Computed values

Q: What does rev-vdW-DF2 give for the band of the bend of OH bonded to Si (one mode per cell) at the reacting site after the step O-H* + O-Si(nPr)Cl2* → (O)2Si(nPr)Cl* + HCl (earlier: Si(nPr)Cl3 binds at O-H and loses Cl as HCl) on amorphous SiO$_{2}$ with a surface OH density of 4.1 nm⁻² (1.5 nm² cell) (remark: such values missed their lab check in r2SCAN+rVV10; one small patch, and a learned potential made the glass; the product may have lower forms)?
A: The harmonic wavenumber is 869 cm⁻¹.